DFT results

Nb2B3 [Cmcm] by DFT-r2SCAN => density 7.19 g/cm^3, energy above the convex hull of competing phases -7 meV per atom, cohesive energy per atom 7.11 eV per atom, D(EF) 0.27 per eV per atom
Nb3Te [Pm-3n], (110) facet by BEEF-vdW, on RPBE's structures => ΔE_ads of H* (DFT, BEEF-vdW) -0.80 eV, BEEF-vdW adsorption energy of OH -2.17 eV, ΔΔE_ads(H − OH) from DFT with BEEF-vdW 1.36 eV
MgAl2Se4 [R-3m] by DFT-HSE06 => theoretical energy gap 2.0 eV
B2 NiSi [Pm-3m], (100) facet by BEEF-vdW, on RPBE's structures => ΔE_ads of H* (DFT, BEEF-vdW) 0.13 eV, ΔE_ads of S* (DFT, BEEF-vdW) -0.62 eV, difference in adsorption energies ΔE_ads(H) − ΔE_ads(S) at the BEEF-vdW level 0.75 eV
SrGa2Se4 [Cccm] by DFT-HSE06 => theoretical energy gap 2.8 eV
TbTa2Os2 [I4/mmm], (103) facet by DFT-PBEsol => work function φ 3.8 eV
PbSnS2 [Pmn2_1], (121) facet by r2SCAN+rVV10 => surface energy γ 0.5 J/m^2
Cs8Hg7RhH8F48 [Cm] by DFT-r2SCAN => theoretical energy gap 0.0 eV
Pd8AgAu2 [C2/m], (112) facet by RPBE => E_ads(H) from RPBE -0.52 eV, E_ads(S) from RPBE -1.439 eV, ΔE_H* − ΔE_S* (RPBE) 0.92 eV
Al17O21N3 [P1], Cr on Al's site by the study of a defect (r2SCAN, along one configuration coordinate) => full width at half maximum of the defect emission at 300 K 0.74 eV, Huang-Rhys factor of the defect 10.9
Y2PdAg [Fm-3m] by DFT-r2SCAN => volume per atom 23 Å^3/atom
PtIn31Te16Se32 [Cm] by r2SCAN+rVV10 => shear modulus of elasticity 11 GPa, modulus of elasticity 28 GPa